## YGeBi (Cmcm), (001) surface, 6.2 Å film
HSE06 results
remark: doubtful
work function Φ: 4.2 eV

## MnCuGa (P-6m2), (11-20) surface, 4.1 Å film
AM05 results
work function Φ: 4.4 eV

## intermetallic Pt4CuAl3(100) surface (Fmmm), 7.9 Å film
HSE06 results
remark: doubtful
work function Φ: 4.9 eV

## PuMn2Si2 (I4/mmm), (100) surface, 7.6 Å film
r2SCAN results
work function Φ: 3.8 eV

## gold silver antimonide AuAgSb (F-43m), (110) surface, 18.2 Å film
r2SCAN results
work function Φ: 4.8 eV

## intermetallic Au4Ag3Al(110) surface (P4/mmm), 10.5 Å film
PBEsol results
work function Φ: 4.7 eV

## intermetallic Pt5Cu(110) surface (C2/m), 10.7 Å film
r2SCAN results
work function Φ: 5.2 eV

## intermetallic LaIrAl(010) surface (Pnma), 8.5 Å film
r2SCAN+SOC results
work function Φ: 2.8 eV

## Ag2ClF2 (Fddd), (001) surface, 9.5 Å film
MS-PBEl results
work function Φ: 6.1 eV

## barium magnesium silver silicide BaMg2AgSi (I4mm), (100) surface, 6.8 Å film
r2SCAN results
work function Φ: 3.4 eV

## vanadium gallium oxide VGaO2 (R-3m), (11-20) surface, 5.5 Å film
r2SCAN+rVV10 results
work function Φ: 4.2 eV

## intermetallic Hf2IrAl3(10-10) surface (P63/mmc), 4.5 Å film
LDA results
work function Φ: 3.6 eV

## intermetallic Au6Ag5In, (001)-oriented film, about 12 Å thick ({110} on the underlying tetragonal axes), with Cu for the outermost Au
r2SCAN results
work function Φ: 4.1 eV

## As1 Mn1 Se4, neutral selenium antisite on the arsenic site (Se_As) in a sheet, 36-atom cell
r2SCAN results
work function Φ: 5.5 eV

## Al3 Au2 Ni1 Sc2 Zr1, (010)-oriented film, about 12 Å thick ({10-10} on the underlying hexagonal axes), with Ag for the outermost Au
LDA results
work function Φ: 3.4 eV

## intermetallic LaRu(11-20) surface (P63/mmc), 9.7 Å film
LDA results
work function Φ: 3.0 eV

## CoAl (P213), (001) surface, 6.8 Å film
LDA results
work function Φ: 4.7 eV

## tantalum selenide Ta2Se, neutral tantalum vacancy (V_Ta) (14-fold site) in a sheet, 54-atom cell
PBEsol results
work function Φ: 3.8 eV

## strontium palladium antimonide SrPdSb, (11-20)-oriented film, about 9 Å thick (on the ordered crystal's own axes), with Bi for the outermost Sb
r2SCAN results
work function Φ: 3.9 eV

## MoAl4 (I4/m), (100) surface, 13.1 Å film
r2SCAN results
work function Φ: 4.6 eV

## strontium iridium cobalt oxide SrIrCoO6 (P312), (11-20) surface, 10.1 Å film
PBEsol results
work function Φ: 5.8 eV

## Zr2IrP (P21/m), (010) surface, 7.6 Å film
r2SCAN+rVV10 results
work function Φ: 3.8 eV

## intermetallic BaSr2Ag6(10-10) surface (P6/mmm), 21.4 Å film
HSE06 results
work function Φ: 3.2 eV

## LaSnSe (I4/mmm), (100) surface, 6.3 Å film
r2SCAN+SOC results
work function Φ: 3.9 eV

## tantalum digermanide (TaGe2) (P6222), (11-20) surface, 4.1 Å film
LDA results
work function Φ: 4.8 eV

## magnesium rhodium selenide MgRh4Se8 (F-43m), (001) surface, 15.6 Å film
HSE06 results
work function Φ: 5.8 eV

## MoNiAu2 (P4mm), (110) surface, 3.9 Å film
r2SCAN results
work function Φ: 4.8 eV

## intermetallic CoCu7(010) surface (P21/m), 5.0 Å film
HSEsol results
remark: doubtful
work function Φ: 4.3 eV

## intermetallic Ni5Cu4(001) surface (I4/mmm), 7.0 Å film
r2SCAN results
work function Φ: 4.7 eV

## intermetallic CaNi4Sn2(101) surface (I4/mcm), 8.1 Å film
HSE06 results
work function Φ: 3.9 eV

## intermetallic Hf2Ta3(001) surface (C2/m), 5.8 Å film
r2SCAN results
work function Φ: 3.4 eV

## Nb2Rh5Pt5 (C2/m), (100) surface, 5.2 Å film
HSE06 results
work function Φ: 4.7 eV